We ran r2SCAN+rVV10 on antipolar orthorhombic (Pbca) HfO2 doped with 6.25 cat.% Al, charge-compensated by oxygen vacancies on 1.56% of the O sites (fully relaxed, single Hf30Al2O63 SQS) (remark: not checked against measurements) and found that its shortest pseudocubic lattice parameter is 4.981 Å, its intermediate pseudocubic lattice constant is 5.023 Å and its long-axis lattice parameter of the pseudocubic cell is 5.189 Å.

When an oxygen interstitial defect in 4H-SiC in No. 186 (4H polytype, charge +1, spin 1/2, about Cs symmetry, nucleus: Si with 4 C at 1.81 to 1.87 Å, 1.81 Å from the atom with the most spin, mean of 2 alike) is calculated with HSE06, the local spin population from Voronoi analysis is 0.007 electrons, the site-projected net spin of s character (PAW sphere) is -0.004 electrons, the Np↑ − Np↓ in the atom's PAW sphere is -0.012 electrons and the atomic d spin population ρd (PAW sphere) is 0.012 electrons.

When an atomic Ti overlayer on the Al-terminated γ-TiAl(110) surface (surface cell area 1.37 nm²) is calculated with optB88-vdW//rev-vdW-DF2 (remark: not checked against measurements; lies above a mixture of thinner and denser layers in rev-vdW-DF2), the average formation energy per adsorbed species at 4.4 per square nanometre, referred to solid titanium is 0.35 eV, the average formation energy per adsorbed species at 11.7 per square nanometre, referred to solid titanium is 0.22 eV, the average formation energy per adsorbed species at 13.1 per square nanometre, referred to solid titanium is 0.19 eV and the average formation energy per adsorbed species at 16.1 per square nanometre, referred to solid titanium is 0.15 eV.

When substitutional Te on the As site at the (111) intrinsic stacking fault in GaAs in No. 216 (+1 charge state, referenced to the corresponding bulk site on the energetically favored side of the polar fault) is calculated with r2SCAN (VASP) (remark: not checked against measurements; uncertain by about 0.005 eV from the potential step across the fault), the site energy at 0.4 Å from the fault center toward the anion face (hexagonal stacking) is -0.046 eV, the site energy at 2.9 Å from the fault center toward the cation face (hexagonal stacking) is -0.032 eV, the relative defect energy ΔE at a cubic (k) site 3.7 Å from the fault mid-plane towards the anion-polar face is -0.012 eV and the relative defect energy ΔE at a cubic (k) site 10.2 Å from the fault mid-plane towards the anion-polar face is 0.002 eV.

We ran HSE06 ΔSCF on r2SCAN geometries on a defect pair of a sulfur atom occupying an oxygen lattice site and the silicon vacancy in alpha-quartz SiO2 in No. 154 (charge +2, atom: O with 3 Si at 1.77 to 1.82 Å, 1.8 Å from the defect) (remark: such values missed their lab check; an unsure alignment) and found that its O 1s binding energy shift with respect to the pristine bulk is 3.51 eV.

When an In atom (bonded to 5 O; 3.88 Å from the defect) at an O vacancy (charge +2; the missing O was bonded to 1 Ga and 3 Zn; nearest metals Zn at 2.1 Å, Zn at 2.6 Å, Zn at 2.7 Å, Ga at 2.9 Å and In at 3.5 Å) in InGaZnO4 in the amorphous phase is calculated with r2SCAN (remark: such values missed their lab check, which had only other elements; a learned potential made the glass), the ¹¹⁵In nuclear quadrupole coupling constant (C_Q) is 269 MHz and the EFG asymmetry parameter η is 0.26.

When a 6-atom Ag cluster on bare TiN(111), ending in Ti (lowest flat-lying form) is calculated with PBEsol (remark: the slab's magnetism may be an artefact), the minimum Ag-Ag interatomic distance in the cluster is 2.89 Å, the shortest bond length to surface Ti is 2.72 Å, the Bader net charge on the supported cluster (positive = electron-deficient) is -3.24 e, the total Hirshfeld spin moment of the cluster is 0.0 Bohr magnetons and the adhesion energy of the cluster to the support, without cluster relaxation energy (positive = attractive) is 11.59 eV.

When monoclinic (P21/c) ZrO2 with Al on 3.12% of the cation sites, Sc on 3.12% of the cation sites and compensating vacancies on 1.56% of the O sites (stress-free, one quasi-random Zr30AlScO63 cell) is calculated with r2SCAN+rVV10, the mean static dielectric constant at fixed strain is 19.5, the lowest principal clamped static permittivity ε^S is 16.4, the intermediate principal value of the clamped static dielectric tensor is 20.5 and the maximum principal value of the clamped static dielectric tensor (constant strain) is 21.5.

We ran HSE06 on r2SCAN geometries on an In atom (neighbours O at 2.12, 2.13, 2.14 and 2.16 Å; nearest metal Zn at 2.77 Å; 2.59 Å from the defect) at an O vacancy holding one H (charge 0; as H on metal; the missing O was bonded to 1 In, 1 Ga and 2 Zn; nearest metals Ga at 1.6 Å, Zn at 1.9 Å, In at 2.6 Å, Zn at 2.6 Å and Zn at 3.6 Å) in In-Ga-Zn oxide (amorphous, 1:3:2 metal atomic ratio) (remark: not checked against measurements; a learned potential made the glass; it may ionize in a larger cell; this method's Ga and In couplings were 30 to 70% too small in two measured radicals; the isotropic part lacks core polarization; this form is never the stable one in HSE06) and found that its isotropic part of the ¹¹⁵In hyperfine tensor is 2139 MHz, its ¹¹⁵In hyperfine coupling tensor principal component (smallest in magnitude) is 2073 MHz, its ¹¹⁵In HFCC (intermediate-magnitude principal component) is 2078 MHz and its largest-magnitude principal value of the ¹¹⁵In hyperfine tensor is 2266 MHz.

We ran r2SCAN on a defect pair of a carbon interstitial defect and a hydrogen interstitial defect in Si-I (charge -1, C1 symmetry, atom: the defect's C, with 1 H and 3 Si as neighbours) and found that its largest wavenumber from the one-atom partial Hessian (rest of the lattice frozen) is 889 cm-1, its Einstein-oscillator wavenumber ν̃_E for one atom vibrating along its second-stiffest axis in an otherwise rigid lattice is 790 cm-1 and its lowest principal Einstein frequency of the atom with the rest of the lattice held fixed is 638 cm-1.

We ran a collision-limit estimate on CCSD(T)//PBE0-D3(BJ) on the gas-phase reaction [Zr(SiH3)4]2 → 2 Zr(SiH3)4 (remark: not checked against measurements; a species has a lower, rearranged form) and found that its log10 k∞ (s⁻¹), upper bound, 200 °C is -24.0, its log10 k∞ (s⁻¹), upper bound, 300 °C is -15.5 and its log10 k∞ (s⁻¹), upper bound, 400 °C is -9.6.

When the reaction [C2H3O2]* + Hf(OiPr)4 → OiPr* + [C2H3O2]Hf(OiPr)3* (Hf(OiPr)4 = tetraisopropoxohafnium) at a full inhibitor layer of acetic acid (bound by AcOH → C2H3O2* + ½ H2; 7.4 per nm²) on clean (110) surface of tungsten (1.48 nm² supercell) is calculated with optB88-vdW//r2SCAN+rVV10 (remark: not checked against measurements; from a constrained structure, not a true saddle), the ΔE‡ relative to the separated reactants is 6.05 eV and the activation barrier from the adsorbed state is 7.21 eV.

When an indium atom occupying a hafnium lattice site in monoclinic HfO2 (net charge -1 e) is calculated with PBEsol, the In self-force constant along the softest principal axis is 14.3 eV/Å², the intermediate principal on-site spring constant k_mid of indium is 17.1 eV/Å² and the on-site spring constant k_max of indium in the direction of greatest stiffness is 18.8 eV/Å².

We ran r2SCAN+rVV10 on the reaction CH3O3S* + H2O → MeSO3H + OH* at a full inhibitor layer of methanesulfonic acid (bound by MeSO3H → CH3SO3* + ½ H2; 5.4 per nm²) on clean (111) surface of copper (1.48 nm² supercell) (remark: this method missed its lab check on layers' densities and losses; other bonds change too) and found that its ΔE‡ relative to the separated reactants is 0.15 eV, its reaction energy from the separated reactants to the adsorbed products is -0.32 eV, its energy of the separated products relative to the separated reactants is 0.84 eV and its E_des of the gaseous product is 1.16 eV.

When an isolated neutral Ti–Ir atom pair (lowest electronic state found, positive when Ir carries the partial positive charge) is calculated with scalar-relativistic r2SCAN, the dipole moment μ at an interatomic distance of 1.3 Å is -0.07 D, the dipole moment μ at an interatomic distance of 1.4 Å is -0.34 D, the dipole moment μ at an interatomic distance of 1.5 Å is -0.51 D, the dipole moment μ at an interatomic distance of 1.6 Å is -0.87 D and the dipole moment μ at an interatomic distance of 1.8 Å is -2.08 D.

When a Zn atom (bonded to 4 O; 3.63 Å from the defect) at an O vacancy holding two H (charge 0; as two H on metals; the missing O was bonded to 3 In and 1 Ga; nearest metals Ga at 1.9 Å, In at 2.3 Å, In at 2.3 Å, In at 2.4 Å and In at 3.5 Å) in amorphous In-Ga-Zn oxide (In:Ga:Zn = 5:1:3) is calculated with LAK on r2SCAN geometries (remark: such values missed their lab check; a learned potential made the glass), the electric quadrupole interaction constant C_Q(⁶⁷Zn) is 31.7 MHz.